Simulation summary

r2SCAN meta-GGA predicts that a Co dopant on a Pt site in Zr4PtCu [P4/mmm] (1-in-4 replacement) has a ΔE_sub of 1.7 eV.
DFT (PBEsol) gives a neutral Cr-on-Al antisite (14-fold site) in LuCr4Al8 [I4/mmm] (calculated in a cell of 26 atoms) a density of states within about 0.4 eV of the Fermi energy of 0.769 states/eV per atom.
r²SCAN+D3(BJ)-ATM gives a neutral In-on-Au antisite in Au4In [C2/m] (supercell of 30 atoms, under gold-rich conditions) an E_form of 0.4 eV.
HSE06 hybrid DFT predicts that a (100)-oriented BaZrN2 surface [P4/nmm] (10.3 Å thick film) has an IP of 3.2 eV.
HSE06 hybrid DFT gives the (010) surface of Pb2CdS2Se [P1] (8.4 Å film) an average nearest-neighbor distance of 2.678 Å, an extent of the slab's atomic coordinates along the surface normal of 7.314 Å and a shortest nearest-neighbor distance of 2.581 Å.
r²SCAN+D3(BJ) predicts that MgSn2O3 [Pmm2] has a V/N of 17 Å3/atom.
r²SCAN+rVV10 predicts that a (0001)-oriented Co3Ni3Cu surface [P63/m] (10.0 Å thick film) has a net spin moment of 1.1 μB/atom.
r²SCAN0 predicts that Mn substituting for V in α-V2O5 [Pmmn] (12.5% Mn) has a computed energy gap between occupied and unoccupied states of 4.424 eV, a net spin magnetization integrated over the cell of 2 μ_B and a maximum local spin moment of 2.649 μ_B.
HSE03 gives Re substituting for Nb in Nb3Te [Pm-3n] (1 in 24) a density of states within about 0.4 eV of the Fermi energy of 0.461 states/eV per atom.
HISS predicts that a Sb dopant on a Sc site in ScZrS [P4/nmm] (1-in-8 replacement) has a density of states within about 0.4 eV of the Fermi energy of 0.397 states/eV per atom.
HSE06 hybrid DFT gives a Mo dopant on an In site in h-yttrium indate (1-in-6 replacement) a ΔE_sub of 1.3 eV.
SevenNet-l3i5 (machine-learned potential) gives a neutral Mg-on-Al antisite (8-fold site) in SrMgInAl2 [Imm2] (25-atom host supercell, chemical potentials taken from the elemental phases) an E_form of 0.2 eV.
r2SCAN meta-GGA gives a (101)-oriented TiTa surface [P4/mmm] (10.3 Å thick film) a γ_surf of 2.5 J/m².
DFT (PBEsol) gives a Cd dopant on an Al site (site 1 of 2) in strontium dialuminate [C2/c] (1-in-16 replacement) a computed maximum gap around the Fermi energy of 3.613 eV and a computed energy gap between occupied and unoccupied states of 0.041 eV. In experiments on SrAl4O7 (C2/c), the optical gap is 5.11 eV (powder, doped with 15% Dy3+, combustion synthesis, UV absorption).
HSE12 predicts that RuPdGaAl [Pmmm] has a density of states within about 0.4 eV of the Fermi energy of 0.155 states/eV per atom.
DFT (PBEsol) predicts that a Si dopant on an As site (site 4 of 4) in In6AlP3As4 [Cm] (1-in-12 replacement) has a ΔE_sub of 0.9 eV.
SevenNet-0+D3(BJ) (machine-learned potential) gives a neutral vacant Te site in TeAsI [P21/m] (24-atom host supercell, chemical potentials taken from the elemental phases) an E_form of 0.8 eV.
r2SCAN meta-GGA gives a (100)-oriented V2In surface [I4/mmm] (7.9 Å thick film) an average nearest-neighbor distance of 2.542 Å, an extent of the slab's atomic coordinates along the surface normal of 6.495 Å and a shortest nearest-neighbor distance of 2.366 Å.
WC predicts that WPt3Ni [C2/c] (remark: doubtful: it includes the strain energy of another functional's geometry) has a formation energy of -0.3 eV per atom.
DFT (PBEsol) predicts that a (010)-oriented strontium sulphite surface [P21/m] (7.9 Å thick film) has an IP of 5.8 eV.
r²SCAN-L predicts that a (100)-oriented MgAl2GeN4 surface [I-42m] (11.3 Å thick film) (remark: doubtful: it includes the strain energy of another functional's geometry) has a γ_surf of 3.7 J/m².
SevenNet-l3i5 (machine-learned potential) predicts that a neutral H vacancy (6-fold site) in Cs3PdH5 [P4/mbm] (36-atom cell, from the pure elements) has an E_form of 0.1 eV.
r2SCAN meta-GGA predicts that a (010)-oriented elemental silicon surface [P21/m] (7.7-Å-thick slab passivated with hydrogen) has a computed E_g of 2.3 eV. In the lab, bulk Si (diamond structure, Fd-3m) shows a band gap of 1.1 eV (0 K).
DFT (PBEsol) predicts that PbCuF4 [C2/m] (remark: doubtful) has a hole effective mass (harmonic mean over directions) of 1.948 m0.
HSE06 hybrid DFT predicts that a Hf dopant on a Sr site (next to 4 In and 3 Sn) in Sr2InSn [P21/m] (1-in-16 replacement) has a density of states within about 0.4 eV of the Fermi energy of 0.353 states/eV per atom.
HSE06 hybrid DFT gives a (010)-oriented SrCaAuAl surface [Amm2] (8.7 Å thick film) a density of states within about 0.2 eV of the Fermi energy of 0.631 states/eV per atom.
r2SCAN meta-GGA predicts that a (001)-oriented SrPd4Si2 surface [P42/mnm] (3.8 Å thick film) has a γ_surf of 1.3 J/m².
BEEF-vdW predicts that neutral interstitial F in ScSi2NbO8 [I-4] (calculated in a cell of 48 atoms) has a computed maximum gap around the Fermi energy of 1.858 eV and a computed energy gap between occupied and unoccupied states of 0.561 eV.
SevenNet-0 (machine-learned potential) predicts that ε-Fe5Al8 has a formation energy of -0.3 eV per atom.
HSE06 hybrid DFT gives a (001)-oriented YNiAu surface [P21/c] (6.8 Å thick film) (remark: doubtful: it includes the strain energy of another functional's geometry) a γ_surf of 1.4 J/m².
HSE06 hybrid DFT gives a (10-10)-oriented InGa3Al2N6 surface [P31m] (14.5 Å thick film) an average nearest-neighbor distance of 1.897 Å, an extent of the slab's atomic coordinates along the surface normal of 13.22 Å and a shortest nearest-neighbor distance of 1.777 Å.
r2SCAN meta-GGA gives a Fe dopant on a Ni site (4-fold site) in Ca2RhNi3Sb4 [C222] (1-in-9 replacement) a ΔE_sub of 0.5 eV.